1. AlGaInN3 (P3m1): DFT (PBE) average electron effective mass 0.13 m0
2. ZrHf2SiO8 (I-4m2): r2SCAN meta-GGA harmonic average of the effective mass of holes over crystal directions 2.820 m0
3. GeAs2S2Te2 (Cm): DFT-LDA V/N 25 Å3/atom
4. SnSi2O6 (C2), -1% uniaxial strain along [100]: DFT-LDA maximum distance from Si to its first-shell neighbors 1.632 Å, mean ε_trans 0.295 %